Computed values

monoclinic NbTeBr₂Cl (space group #13) was studied in HSE06 hybrid DFT, where its calculated smallest direct band-gap energy Eg,dir equals 1.76 eV.